First-principles data

CuNiEr$_2$ (Amm2, #38), (001) surface plane / BEEF-vdW, on RPBE's structures / BEEF-vdW-computed energy of adsorption for OH -2.17 eV / E$_{ads}$(Cl) from BEEF-vdW -2.81 eV / ΔE_Cl* − ΔE_OH* (BEEF-vdW) -0.64 eV